First-principles data

When a Sn-on-Ru substitution (Sn_{Ru}) in rutile ruthenium oxide (1 in 8) is calculated with DFT-PBEsol, the substitution energy is -0.97 eV.